Computed values

hexagonal MgB<sub>2</sub>(0001)/TiO<sub>2</sub>(112) [I4<sub>1</sub>/amd] stack by r²SCAN+rVV10 => shortest interatomic distance across the interface 1.45 Å, interface dipole (ID) 0.13 eV